When trigonal W₂TiSiC₄ (space group P3m1) (+2% equibiaxial strain in (0001)) is calculated with r2SCAN meta-GGA, the frequency of the lowest Γ-point optical mode (negative values denote imaginary frequencies) is 68.04 cm^-1.
When monoclinic Rb₂Ge₂SbBi (space group Cm) is calculated with DFT (PBEsol), the volume is 34.2 Å3/atom.